{"formula": "MoNb2W5", "sg": "Cmcm", "xc": "SOGGA", "density of states within about 0.4 eV of the Fermi energy [states/eV per atom]": 0.442}
{"formula": "Al₅BN₃As₃", "sg": "P3m1", "case": "C_{N} defect (site 1 of 3), site fraction 1/12", "xc": "PBEsol", "density of states within about 0.4 eV of the Fermi energy [states/eV per atom]": 0.097}
{"formula": "HfTiMn4", "sg": "F-43m", "case": "V substituting for Ti, 1 in 4", "xc": "r2SCAN", "remark": "doubtful", "density of states within about 0.4 eV of the Fermi energy [states/eV per atom]": 0.831, "spin polarization P close to the Fermi level [%]": 37.64, "total spin moment per cell [μ_B]": 19.23, "largest single-site spin moment (m_max) [μ_B]": 2.179}
{"formula": "TaNb3As2P2", "sg": "C2", "case": "neutral As vacancy (site 2 of 2), 32-atom cell", "xc": "mBEEF", "density of states within about 0.4 eV of the Fermi energy [states/eV per atom]": 0.363}